crystal & case & theory & remark & lower limit of log10 of the uptake rate on Mo(110) over that on SiO2 (400 °C) & lower limit of log10 of the uptake rate on Mo(110) over that on SiO2 (550 °C) & upper limit of log10 of the uptake rate on Mo(110) over that on SiO2 (400 °C) & upper limit of log10 of the uptake rate on Mo(110) over that on SiO2 (550 °C) \\
\hline
pristine Mo(110) compared to a-SiO2 with a surface OH density of 4.1 per nm² & initial uptake of MoCl5 after the inhibitor 3-hexyne (100 Pa; a full layer wherever it stays), precursor at 10 Pa & transition-state theory on optB88-vdW//r²SCAN+rVV10 (no better than guessing on published processes) & r2SCAN+rVV10 missed its lab check on sticking probabilities; first steps on ideal surfaces, not a film's selectivity; one patch of a glass that a learned potential made; the limits are for a further step that takes 1 s or no time; the slab has a lower form; this approach missed its lab check on selectivity; uptake on Mo(110) is rough; uptake on SiO2 may be too low & -4.2 & -6.1 & 0.3 & 0.6 \\